* CoPtNi3 (R3m), (11-20) surface plane, d_slab = 5.1 Å: DFT (PBEsol) ⟨dNN⟩ 2.372 Å, vertical distance between the film's topmost and bottommost nuclei 4.100 Å, closest atom–atom distance 2.299 Å
* RbMnVCl6 (P312), (11-20) surface plane, d_slab = 6.3 Å: DFT (r2SCAN) ⟨dNN⟩ 2.397 Å, vertical distance between the film's topmost and bottommost nuclei 6.194 Å, closest atom–atom distance 2.208 Å
* Hf3Nb2C3N2, slab model of the (110) surface, film thickness ~9 Å, plane indexed on the ordered lattice, B replacing the outermost C atoms: DFT (PBEsol) ⟨dNN⟩ 2.181 Å, distance between the outermost atomic planes 7.173 Å, nearest-neighbour distance from a substitution site to the rest of the slab 2.259 Å
* TaPt (Cmcm), (001) surface plane, d_slab = 13.4 Å: DFT (r2SCAN) ⟨dNN⟩ 2.700 Å, vertical distance between the film's topmost and bottommost nuclei 11.53 Å, closest atom–atom distance 2.628 Å